Simulation summary

compound	system	theory	remark	result
the gas-phase dissociative electron attachment e⁻ + NiCl2(C2H4) → NiCl(C2H4)⁻ + Cl	-	CCSD(T)//ωB97X-D3(BJ)	not checked against measurements; a large triples correction	thermochemical threshold at 0 K 0.67 eV
amorphous Al2O3 film surface with an areal OH density of 7.2/nm²	reaction O-H* + MoO2Cl2 → O-MoO2Cl* + HCl at a full inhibitor layer of butylamine (bound by BuNH2 + OH* → C4H10N* + H2O; 3.6 per nm²), 1.11 nm² supercell	ωB97M-V//r²SCAN+rVV10	not checked against measurements; an unconfirmed saddle; one patch of a glass that a learned potential made; the slab has a lower form	ΔE‡ relative to the separated reactants -0.17 eV; transition-state energy relative to the adsorbed state 0.86 eV
amorphous indium-gallium oxide (1:1 In:Ga)	O atom (bonded to 2 In and 1 Ga; 2.77 Å from the defect) at interstitial H (charge -1; as H on metal; nearest metals Ga at 1.6 Å, Ga at 2.5 Å, Ga at 2.5 Å, In at 2.9 Å and Ga at 3.2 Å)	r²SCAN	such values missed their lab check; a learned potential made the glass; usually not the lowest form at this charge	¹⁷O quadrupolar coupling constant C_Q 5.56 MHz; EFG tensor asymmetry 0.36
aqueous SiF3-CH(SiH3)2 + HF2⁻ reaction (Si-C bond broken, SiC or SiCO cluster model)	extra explicit waters: 3, etchant: 1 M, mechanism: associative	r²SCAN-D4/SMD//B3LYP-D4	this method missed its lab check; the change with temperature is unreliable	log10 of the reaction rate per bond in 1/s from the Eyring equation at 80 °C with 1 M etchant -0.8
hydrogen interstitial defect in a-In-Ga-O, In/Ga = 3/1	number of atoms: 180, sample index: 1, Fermi level: CBM, reference: ½H2	DD-PBE0	a learned potential made the glass; the activation energy is too high, to judge by measurements	formation plus migration energy for long-range diffusion, from the lowest-energy site, charge state +1 0.22 eV
the reaction CH3CH2OH* + Cl* → CH3CH2O* + HCl* on W(110)	-	optB88-vdW//rev-vdW-DF2	the same calculation in rev-vdW-DF2 missed its lab check; a lower path, on which other bonds change too, may exist	activation energy relative to the separately adsorbed reactants 1.29 eV
interstitial H in a stack of amorphous HfO2 and amorphous SiO2 between TiN(001) electrodes with 1.7 more O per nm²	1.0 Å from the electrode's outer plane at interface 1 (with the amorphous HfO2), 8.6×10¹³ per cm²	PBEsol	one site in one model	change in the electrode's Bader electron count caused by the defect 0.37; Bader partial charge of H 0.43 e
Ga dangling bond (two As and one O neighbours) near the interface of Al2O3 on Ga-terminated GaAs(001)	0.5 Å into the GaAs from interface 2, the lower cation-terminated (001) face of GaAs against Al2O3, total charge +1, reaction: Ga-H → bare Ga + H in a nearby bond	HSE06	one path at one site in one model; not checked against measurements	energy of the transition state relative to the neutral passivated site alone and a hole at the valence edge of GaAs 1.59 eV; energy of the final state relative to the neutral passivated site alone and a hole at the valence edge of GaAs 1.46 eV
Σ3 (112)[1-10] symmetric tilt grain boundary in fcc Au	-	PBEsol + spin-orbit coupling + Landauer transport	the same calculation in r2SCAN missed its lab check	resistance-area product 0.226 fΩ m²; average electron reflection coefficient 16.3 %; areal Landauer conductance 0.7236 ×10¹⁵ S/m²
gas-phase dissociative electron attachment e⁻ + ZnCl(NMe2) → ZnCl⁻ + NMe2	-	CCSD(T)//ωB97X-D3(BJ)	not checked against measurements	thermochemical threshold at 0 K 0.93 eV
HfO2/nitrided SiO2 bilayer on a (001)-oriented silicon substrate	Si atom (bonded to 1 O at 1.71 Å and 2 Si at 2.45 Å; 0.0 Å from the defect's centre; at the Si/SiO2 interface at the channel's lower face) at a Si dangling bond (backed by two Si and one O) (charge -1; at the Si/SiO2 interface at the channel's lower face) in a stack	HSE06 ΔSCF	atoms' shifts narrowly missed their lab check; one small model of the interface; the frozen core made Si's shifts 12% too large in test molecules	ΔBE(Si 2p) vs. the interior mean of defect-free Si -0.41 eV
the gas-phase ion-pair formation e⁻ + SeMeBr → SeMe⁺ + Br⁻ + e⁻	-	B2GP-PLYP-D3(BJ)//ωB97X-D3(BJ)	not checked against measurements	thermochemical threshold at 0 K 7.71 eV